- Ta3Co4Al (P4/mmm): MACE-MPA-0 (machine-learned potential) E$_{form}$ -0.3 eV per atom
- Ba$_{2}$I$_{6}$Sn (#166): rev-vdW-DF2 E$_{form}$ -1.6 eV per atom
- Pb$_{2}$S$_{3}$Sn (#38): DFT (r2SCAN) E$_{form}$ -0.6 eV per atom
- PbSe$_{5}$Zn$_{4}$ (#119): PET-MAD-S 1.6 (machine-learned potential) E$_{form}$ -0.7 eV per atom
- MoRh$_{6}$Sn (#123): DFT (PBEsol) E$_{form}$ -0.3 eV per atom
- Al$_{2}$CaCu$_{2}$Mg (#164): hybrid DFT (HSE06) (remark: doubtful: it includes the strain energy of another functional's geometry) E$_{form}$ -0.2 eV per atom
- CaLi$_{2}$Pb$_{2}$Y (#164): hybrid DFT (HSE06) E$_{form}$ -0.6 eV per atom
- MnO$_{6}$Sc$_{2}$Ti (#146): BEEF-vdW (remark: doubtful: it includes the strain energy of another functional's geometry) E$_{form}$ -3.0 eV per atom